Computed values

When Li3RhO4 [Cmmm] (+2% biaxial strain in the (010) plane, other dimensions held) is calculated with PBEsol+DMFT, the largest lasting moment of a d shell in the paramagnet is 1.176 μB and the largest instantaneous moment of a d shell is 1.741 μB.